Simulation summary

VNbMo$_2$O$_{10}$ in P4mm
functional: LAK
magnetic moment: 0.0 μB/atom